Calculated properties

[DD-PBE0 on HSE06 geometries] AlN, complex of a missing N atom and Sc incorporated on the Al sublattice, charge -1, spin 1, about Cs symmetry, nucleus: N with 4 Al at 1.87 to 1.93 Å, 3.56 Å from the atom with the most spin, mean of 4 alike: a_iso(¹⁴N) = 11.3 MHz, nitrogen-14 anisotropic hyperfine parameter (A∥ − a)/2 = 1.20 MHz, quadrupolar coupling constant CQ for nitrogen-14 = -0.16 MHz, local spin population from Voronoi analysis = 0.056 electrons